Relaxed structures from a DFT study of interstitial O near the interface of Al2O3 on cation-terminated In0.5Ga0.5As(001)

They can include metastable forms and reference structures, such as a clean host or a free molecule. Learned potentials proposed many of the starting structures, and made any amorphous part.

A periodic cell (Al116As96Ga56H4In56O197), relaxed in HSE06:
525
Lattice="11.849 11.7451 0 -11.849 11.7451 0 0.4268 0.5867 31.418" pbc="T T T"
In -5.398 5.747 0.034
In -5.393 17.296 0.014
O -10.039 10.17 0.052
O -3.934 10.591 0.122
In 0.499 11.852 0.067
Ga -2.748 14.877 0.094
Ga -2.817 3.317 0.212
O 7.752 10.466 0.167
Ga 2.68 15.071 0.236
Ga 2.622 3.335 0.276
In -0.396 6.598 0.258
In -0.401 18.368 0.257
O 10.612 11.502 0.499
In -5.675 11.779 0.474
In 6.11 11.78 0.466
Ga -8.762 9.115 0.801
Ga 2.92 9.158 0.842
Ga -2.853 9.27 0.844
Ga 8.789 9.084 0.852
As 4.391 16.509 1.532
As 4.37 4.713 1.55
As -1.568 16.471 1.645
As -1.569 4.784 1.743
As -4.179 13.547 1.668
As 7.614 13.565 1.652
As -4.299 7.486 1.784
As 1.554 7.469 1.835
As -10.183 13.369 1.805
As 1.699 13.42 1.823
As -4.435 19.076 1.796
As 1.636 19.184 1.772
As -1.278 10.775 1.886
As -7.342 10.606 2.042
As 4.412 10.627 2.024
As 10.268 10.625 1.979
In 0.062 3.182 3.11
In -5.896 15.005 3.09
In 0.063 14.973 3.111
In 5.922 15.023 3.082
Ga 3.103 6.079 3.211
Ga -2.802 12.109 3.239
Ga 3.105 17.821 3.219
In 0.219 20.867 3.206
Ga -2.955 6.117 3.308
In -5.798 8.973 3.342
In 5.975 8.957 3.301
In 0.097 9.118 3.321
Ga 8.909 12.153 3.3
Ga -2.933 17.807 3.259
Ga -8.801 12.105 3.363
Ga 3.003 12.104 3.415
As 1.685 4.615 4.637
As -1.513 19.392 4.606
As -1.546 1.848 4.722
As -4.327 4.632 4.707
As -7.494 7.598 4.744
As -1.527 7.603 4.718
As -4.172 10.548 4.67
As 7.586 10.529 4.673
As -7.363 13.547 4.723
As -1.512 13.596 4.719
As 4.46 13.565 4.73
As -4.3 16.365 4.706
As 1.686 16.378 4.652
As 4.332 7.589 4.759
As 1.692 10.545 4.808
As -10.135 10.567 4.77
In 0.048 0.306 6.141
In 0.112 6.119 6.123
Ga 8.979 9.079 6.136
In -5.793 12.002 6.141
In 0.09 17.913 6.084
Ga -2.92 3.241 6.207
Ga 3.053 3.217 6.166
In -5.864 6.141 6.184
In 5.996 6.131 6.167
Ga -8.808 9.091 6.23
Ga -2.861 9.093 6.187
In 6.008 12.007 6.163
In 0.054 12.064 6.168
Ga -2.904 14.972 6.207
Ga 3.038 14.973 6.187
Ga 3.031 9.082 6.258
As 1.674 1.746 7.621
As -1.509 4.697 7.632
As 4.403 4.68 7.646
As -4.256 7.627 7.634
As 7.6 7.624 7.612
As -7.411 10.57 7.641
As -1.511 10.57 7.647
As 10.325 10.559 7.612
As 1.676 13.498 7.648
As -1.501 16.461 7.61
As 1.655 19.35 7.638
As 1.655 7.59 7.661
As 4.421 10.564 7.667
As -4.242 13.472 7.661
As 7.594 13.472 7.654
As 4.397 16.431 7.66
In 0.076 3.208 9.098
Ga 3.046 6.139 9.111
Ga -2.871 6.166 9.094
In -5.847 9.088 9.118
In 0.061 9.081 9.107
In 6.013 9.08 9.112
Ga -8.804 12.029 9.093
Ga -2.873 12.016 9.13
Ga 3.038 12.029 9.119
Ga 8.973 12.009 9.111
In -5.842 14.959 9.106
In 0.072 14.975 9.098
In 6.002 14.959 9.112
Ga -2.868 17.912 9.083
Ga 3.033 17.896 9.108
In 0.057 20.832 9.087
As -10.195 10.559 10.546
As -4.235 4.698 10.559
As 1.657 4.699 10.568
As -1.51 7.604 10.591
As 4.425 7.587 10.576
As -4.241 10.54 10.587
As 7.612 10.538 10.58
As 1.653 10.555 10.565
As -7.444 13.5 10.569
As -1.5 13.491 10.585
As 4.407 13.5 10.582
As 10.346 13.476 10.58
As -4.234 16.448 10.554
As 1.655 16.454 10.573
As 4.416 19.338 10.577
As -1.509 19.354 10.579
Ga -2.86 3.238 12.02
Ga 3.028 3.237 12.009
Ga 3.008 9.049 11.984
Ga -2.892 9.05 12.049
Ga 8.961 9.051 12.045
In -5.81 12.059 12.025
In 6.047 12.054 12.027
Ga -2.864 14.99 12.023
Ga 3.026 14.986 12.012
Ga 3.001 20.802 11.98
In -5.806 6.156 12.07
In 0.091 6.152 12.085
In 6.046 6.154 12.074
In 0.082 12.014 12.074
In 11.935 12.01 12.069
In 0.086 17.907 12.084
As -7.457 10.526 13.365
As 4.4 10.52 13.366
As 1.649 1.823 13.491
As -1.486 4.655 13.549
As 4.417 4.669 13.491
As -1.536 10.507 13.505
As 10.318 10.505 13.504
As -4.231 13.563 13.491
As 1.651 13.567 13.493
As 7.626 13.558 13.493
As -1.489 16.409 13.547
As 4.419 16.416 13.49
As -4.201 7.587 13.584
As 1.665 7.646 13.556
As -4.199 19.335 13.585
As 1.664 19.399 13.555
Ga -8.778 12.03 14.771
Ga 3.076 12.025 14.767
Ga 3.055 6.126 14.95
In 5.989 9.149 14.892
In -5.863 9.152 14.883
Ga 8.991 12.049 14.906
Ga -2.869 12.05 14.901
Ga 3.056 17.876 14.942
In -5.878 14.954 15.005
In 5.975 14.952 14.999
In 0.084 3.232 15.101
Ga -2.825 6.074 15.078
In -0.041 9.007 15.054
In 0.08 14.98 15.093
Ga -2.827 17.822 15.08
In -0.039 20.756 15.058
As -10.257 10.719 16.224
As 1.595 10.711 16.218
As -4.407 10.775 16.31
As 7.454 10.771 16.314
As -7.336 13.235 16.342
As 4.525 13.227 16.334
As 4.508 7.577 16.38
As 4.508 19.325 16.374
As 1.763 4.71 16.502
As -1.486 13.362 16.49
As 10.376 13.353 16.502
As -4.209 16.296 16.532
As 7.644 16.291 16.529
As 1.769 16.451 16.488
As -1.452 7.453 16.679
As -1.45 19.198 16.678
Ga 2.902 9.061 17.407
Ga 2.907 20.813 17.401
Ga -3.092 9.118 17.489
Ga 8.769 9.12 17.5
Ga 3.083 14.656 17.633
Ga -8.772 14.663 17.652
In -5.431 6.453 17.789
In 6.418 6.455 17.8
In -11.427 12.255 18.032
In 0.409 12.257 18.001
Ga -2.987 14.576 18.018
Ga 8.876 14.578 18.018
O 1.545 19.752 18.144
O 1.539 8.006 18.159
In 0.5 6.198 18.318
In -5.759 12.148 18.288
In 6.11 12.147 18.286
In 0.507 17.943 18.294
O -4.465 8.165 18.385
O 7.393 8.166 18.389
O 1.625 2.134 18.603
O 1.629 13.87 18.579
O 7.866 13.246 18.945
O -4.008 13.251 18.941
O 4.356 15.076 18.943
H -2.212 3.726 19.039
O -7.5 15.081 18.96
H -2.222 15.465 19.039
O -9.007 10.032 19.08
O 2.848 10.023 19.085
O -3.082 10.164 19.111
O 8.775 10.168 19.124
O 3.386 6.016 19.525
O 3.393 17.756 19.501
Al 1.388 8.993 19.59
O -7.482 12.455 19.616
O 4.378 12.452 19.6
Al 1.384 20.738 19.575
O -6.095 10.263 19.671
O 5.763 10.262 19.674
O 0.736 16.367 19.748
O 0.733 4.628 19.777
Al 4.598 4.84 19.803
Al -4.607 9.3 19.752
Al 7.248 9.301 19.755
O -0.303 9.353 19.848
Al 4.604 16.581 19.785
O -5.763 17.581 19.787
O 6.093 17.573 19.777
O -0.312 21.091 19.82
O -0.195 11.78 19.921
O 11.683 11.775 19.962
Al 1.177 2.967 20.092
Al -1.638 10.641 20.12
Al 10.226 10.646 20.131
Al -7.781 10.795 20.143
Al 4.076 10.794 20.138
Al 1.176 14.704 20.064
O -0.026 18.703 20.446
O -0.033 6.963 20.467
Al -7.448 13.997 20.597
Al 4.41 13.997 20.575
Al -3.822 13.228 20.763
Al 8.054 13.231 20.766
O -0.352 14.247 20.824
O -0.346 2.505 20.86
O 2.303 8.323 20.944
O -5.553 13.962 20.924
O 6.314 13.961 20.913
O 2.312 20.064 20.92
Al 3.124 6.811 21.006
Al 3.124 18.547 20.983
O 2.631 2.935 21.097
O -2.256 12.239 21.112
O 9.615 12.238 21.135
O 2.63 14.672 21.073
O -4.625 8.211 21.186
O 7.233 8.212 21.188
Al 0.48 17.255 21.23
Al 0.478 5.521 21.259
Al -5.614 6.709 21.343
Al -0.802 8.349 21.335
Al -0.801 20.083 21.314
Al 6.236 6.714 21.354
O -2.226 9.53 21.389
O -7.072 15.777 21.39
O 4.782 15.768 21.37
O -2.208 21.278 21.399
O -3.255 14.843 21.511
O 8.611 14.844 21.525
Al -0.394 12.584 21.608
Al 11.471 12.59 21.649
O -8.625 10.63 21.79
O 3.229 10.629 21.783
O -4.477 11.948 21.945
O 7.39 11.955 21.947
Al -1.525 15.023 21.943
Al -5.105 15.438 21.932
Al 6.752 15.443 21.916
Al -1.51 3.287 21.981
O 2.146 5.665 22.001
O 4.589 6.924 21.978
O 2.146 17.395 21.973
O 4.585 18.651 21.961
O -7.52 12.949 22.203
O 4.34 12.949 22.175
O -0.869 16.651 22.214
O -0.861 4.918 22.257
Al 3.106 4.088 22.439
O -10.571 12.682 22.435
O 1.279 12.67 22.377
Al 3.095 15.82 22.416
O -4.893 17.19 22.363
O 6.962 17.191 22.356
Al 2.203 20.99 22.436
O -1.913 7.4 22.464
Al -3.315 8.558 22.483
O 0.382 9.053 22.522
Al 2.2 9.257 22.455
O -1.907 19.135 22.453
Al -3.306 20.302 22.479
O 0.388 20.795 22.483
Al -5.839 12.843 22.641
Al 6.019 12.852 22.613
Al -2.832 11.512 22.805
Al 9.026 11.512 22.823
Al -8.951 12.102 22.844
Al 2.903 12.107 22.811
O -0.945 11.443 22.997
O 10.912 11.445 23.044
O -0.794 2.334 23.301
O -0.809 14.077 23.261
O -5.295 14.446 23.382
O 6.553 14.454 23.367
Al -1.546 6.055 23.508
Al -1.557 17.763 23.47
O 1.663 3.751 23.614
O 2.948 8.116 23.609
O -3.249 9.975 23.646
O 8.588 9.971 23.648
O 1.641 15.48 23.587
O 2.918 19.815 23.579
O 4.204 4.76 23.704
O 4.191 16.475 23.683
Al 3.879 6.576 23.803
O -4.201 7.708 23.828
Al 0.003 10.239 23.799
Al 1.059 13.801 23.779
Al 3.861 18.287 23.779
O -4.186 19.442 23.816
Al 0.003 21.942 23.787
Al 1.089 2.07 23.857
O 1.84 10.339 24.043
O -2.971 12.914 23.962
O 8.892 12.921 23.981
O 1.838 22.051 24.036
Al -4.59 6.019 24.053
Al -4.577 17.758 24.057
O -2.886 16.931 24.239
O -2.882 5.214 24.262
O -0.048 6.383 24.425
O -5.65 12.214 24.41
O 6.214 12.221 24.389
O -9.04 13.006 24.4
O 2.827 13.009 24.36
O -0.081 18.077 24.423
Al -4.477 13.516 24.617
Al 7.377 13.534 24.595
Al 1.257 5.152 24.689
O 5.368 6.846 24.702
Al 1.214 16.843 24.697
O 5.37 18.549 24.661
Al -1.511 13.447 24.918
Al 10.356 13.472 24.939
Al 2.436 20.682 25.042
Al 8.226 8.937 25.076
Al -3.625 8.968 25.079
Al 2.457 8.987 25.066
O 2.692 5.993 25.227
O -0.777 9.59 25.23
O 0.27 13.206 25.234
Al -6.774 16.339 25.238
Al 5.076 16.319 25.209
O 6.824 16.506 25.231
O 2.663 17.677 25.212
O -0.821 21.239 25.164
O -5.026 16.53 25.252
O 0.277 1.619 25.366
O -5.446 9.569 25.38
O 6.407 9.555 25.395
O -2.319 7.599 25.515
O -2.359 19.294 25.569
Al -3.296 4.174 25.723
Al -0.397 7.804 25.676
Al -3.287 15.905 25.718
Al -0.43 19.479 25.672
O -1.599 3.404 25.825
Al -6.373 8.15 25.828
O -1.582 15.127 25.794
Al 5.452 8.169 25.889
Al -5.751 11.235 25.899
Al 6.124 11.228 25.854
Al -8.161 13.192 25.934
Al 3.723 13.174 25.882
O 4.664 14.725 25.955
O -7.213 14.752 25.981
O -3.977 14.277 26.067
O 7.871 14.269 26.069
O 3.789 20.422 26.114
O 1.296 8.343 26.187
O 3.781 8.775 26.188
O 1.271 20.032 26.157
O 1.117 4.351 26.27
O -2.07 12.265 26.29
O 9.786 12.259 26.308
O 1.073 16.029 26.277
Al 10.34 10.493 26.623
O -7.265 11.8 26.583
O 4.629 11.799 26.558
O -3.213 9.711 26.682
O 8.647 9.725 26.652
Al -1.527 10.527 26.697
Al 0.769 12.81 26.84
O 4.571 17.066 26.84
O 0.288 22.873 26.816
O 4.577 5.364 26.875
Al 0.721 1.034 26.969
Al -0.311 3.668 27.029
Al 2.675 5.139 27.004
O -0.676 6.619 27.027
Al -2.439 6.7 27.022
O -5.213 7.465 27.029
Al 2.659 16.804 26.968
O -0.68 18.3 27.05
O 6.623 7.491 27.084
O 0.27 11.196 27.067
O 2.433 13.207 27.128
Al -0.393 15.432 27.088
Al -2.447 18.408 27.081
O -3.141 5.111 27.25
O 6.998 12.037 27.222
O -4.883 12.075 27.233
O -9.461 13.245 27.174
Al 8.471 13.018 27.332
O -3.115 16.806 27.271
Al -3.367 13.038 27.382
Al 2.721 19.73 27.496
Al 2.652 8.126 27.566
Al -6.975 15.414 27.743
Al 4.882 15.409 27.717
O -0.259 13.837 27.874
O 1.977 18.144 27.922
O -0.351 2.106 27.952
O 1.967 6.492 27.956
Al -4.199 8.851 28.019
Al 7.701 8.893 28.022
Al 5.641 6.341 28.107
Al 5.64 18.097 28.083
O -0.929 21.206 28.121
O 3.136 3.845 28.202
O -0.992 9.471 28.216
O 3.137 15.537 28.178
Al 0.645 21.934 28.236
O 4.247 19.241 28.323
Al 0.303 6.257 28.405
O -2.952 7.483 28.45
O 4.216 7.583 28.372
O -5.775 9.719 28.375
Al -6.441 12.107 28.409
Al 5.464 12.123 28.37
Al 0.324 17.967 28.431
O 6.129 9.711 28.483
O 4.957 13.849 28.468
O -6.919 13.853 28.487
O -3.046 14.423 28.539
O 8.735 14.539 28.512
O -5.568 16.368 28.473
O 6.258 16.4 28.48
O -2.932 19.26 28.482
O 2.168 21.081 28.513
O -0.031 4.541 28.614
Al 0.399 10.43 28.615
O 2.003 9.55 28.663
Al -3.83 15.964 28.724
Al 7.991 16.125 28.743
O -0.056 16.26 28.682
O -2.578 12.071 28.832
Al -8.75 13.71 28.788
Al 3.121 13.7 28.753
O 9.318 12.244 28.952
O -8.112 11.945 29.236
O 3.774 11.908 29.16
Al -1.242 13.155 29.228
Al 10.185 13.745 29.178
Al -1.837 8.489 29.45
Al -6.699 8.613 29.352
Al 5.235 8.558 29.426
O 8.588 9.634 29.414
Al -1.764 20.283 29.42
O 1.062 23.155 29.382
O -3.393 9.517 29.498
O -0.289 19.011 29.647
O -5.645 7.187 29.719
O -0.378 7.189 29.67
Al 3.066 10.478 29.75
Al -9.094 10.587 29.741
O -0.057 11.781 29.723
O 6.194 7.092 29.754
Al -3.745 11.172 29.782
Al 8.156 11.238 29.824
O 6.587 12.096 29.828
O 1.696 2.268 29.912
O -5.302 12.026 29.854
O 1.757 13.879 29.91
Al 0.621 3.667 30.035
Al 0.666 15.28 30.009
O -3.544 16.476 30.449
O -1.063 2.986 30.537
O -3.574 4.853 30.469
O -7.746 9.411 30.47
O 4.202 9.369 30.574
O -0.938 14.434 30.557
H 4.156 15.013 30.687
H -7.767 15.053 30.687
O 1.47 4.748 31.107
O 1.509 16.391 31.06
O -1.392 8.785 31.178
O 2.166 10.777 31.227
O -1.456 20.49 31.192
In -10.764 12.449 31.263
